Simulation summary

rhombohedral Ca2AsI (R-3m, rhombohedral) by HSE → theoretical minimum vertical gap between the valence and conduction bands 2.56 eV
V2RuPt (Cmmm) by GGA-PBEsol → shear modulus 127 GPa, modulus of elasticity in tension 330 GPa
trigonal Au3PSe4 (P-3m1, trigonal) by DD-r²SCANH with spin-orbit coupling → theoretical band gap 2.21 eV
tetragonal Cd3SiO5(101) surface (P4/nmm, tetragonal) by r²SCAN → ionization potential (IP) 6.00 eV
cubic Cu4MgY (F-43m, cubic) by MS2 → theoretical density 6.70 g/cm³, density of states at the Fermi level 0.42 per eV per atom
Ba2Cu2O5 (Pna21) by r²SCAN+U+rVV10 → theoretical density 5.49 g/cm³, energy above the convex hull of competing phases 47 meV atom⁻¹
tetragonal ZrCaSb (P4/nmm, tetragonal) by r²SCAN → heat of formation -0.92 eV/atom
tetragonal RhCrTi2(103) surface (P4/mmm, tetragonal) by r²SCAN → work function φ 4.08 eV
orthorhombic YF3 by G0W0 from r²SCAN (with r²SCAN's spin-orbit coupling added) → theoretical G0W0+SOC direct band gap 12.25 eV, theoretical energy of the minimum direct gap above Eg in G₀W₀ with SO coupling 0.00 eV
cubic Zn3Ti3C (Fd-3m, cubic) by r²SCAN → maximum local moment m_max 0.20 Bohr magnetons, saturation magnetization 0.12 T, unsigned degree of spin polarisation at EF 23 %, ferromagnetic stabilization energy relative to the lowest competing magnetic order 4 meV per magnetic atom
orthorhombic Co2Sm3Ge3 (Cmcm, orthorhombic) by r²SCAN → shear modulus 56 GPa, modulus of elasticity in tension 138 GPa
t-Fe3B (I-4, tetragonal) by r²SCAN → mean atomic volume 9.9 Å^3/atom